Calculated properties

Ti2MoPd in P4/mmm by HSE06 → formation energy -0.48 eV per atom
CdSnHg4Zn2Te8 in Cm by SG4 (remark: doubtful: it includes the strain energy of another functional's geometry) → formation energy -0.16 eV per atom
C2N4O4Se3 in C2/c by rVV10 → formation energy 0.32 eV per atom
ordered ScTe0.5S0.5 in R3m by PET-OMat-S (machine-learned potential) → formation energy -1.53 eV per atom
VAg3 in I4/mmm by PBEsol (remark: not the ground state) → formation energy 0.35 eV per atom
CdHg3S2Te2 in R3m by vdW-DF-C09 (remark: doubtful: it includes the strain energy of another functional's geometry) → formation energy -0.24 eV per atom
PtC2O4 in P21/c by LDA (remark: doubtful: it includes the strain energy of another functional's geometry) → formation energy -0.98 eV per atom
CSe2 in P63/mmc by MACE-MPA-0 (machine-learned potential) (remark: doubtful: it includes the strain energy of another functional's geometry) → formation energy 1.55 eV per atom